According to r2SCAN, KLiTe (space group P4/nmm) has a largest principal value of the r2SCAN BTE lattice thermal conductivity tensor at room temperature of 2.82 W m⁻¹ K⁻¹.
According to r²SCAN+rVV10, a (1 0 0) slab of AgPd3S4 (space group P4_2/m) has a work function φ of 5.20 eV.
At the r2SCAN level, Hf2PdAu3 (space group P4mm) shows a shear modulus of 66 GPa and an E of 176 GPa.
At the r²SCAN+rVV10 level, the (101) surface of γ-S3O9 (space group Pna21) shows a surface energy per unit area of 0.13 J/m².